At the PBEsol level, ordered Ge0.75Si0.25 (P3m1) shows an a of 3.967 Å and a length of lattice vector c of 12.99 Å.

At the PBEsol level, neutral Ir on the Sc site in SrScIr4 (F-43m) (24-atom cell) shows an electronic DOS in a window of about ±0.4 eV centered on the Fermi energy of 0.898 states/eV per atom.

At the PBE+D4 level, the (11-20) ordered Mg0.5Cd0.5Te surface (R3m) (6.9 Å film) shows a calculated band gap Eg of 1.94 eV.

According to PBE, Ti2VCN2 (P-3m1) (remark: doubtful) has an a of 2.994 Å and a length of lattice vector c of 7.323 Å.